Calculated properties

* β-Si3N4, Y_Si center, charge +1, spin 1, about Cs symmetry, nucleus: N with 2 Si at 1.68 Å and 1 Y at 2.20 Å, 3.0 Å from the atom with the most spin: PBEsol on HSE06 geometries a_iso(¹⁴N) 4.22 MHz, ¹⁴N anisotropic hyperfine constant b (A∥ = a + 2b) 1.18 MHz, C_Q(¹⁴N) 1.44 MHz, spin density integrated over the atom's Voronoi cell 0.046 electrons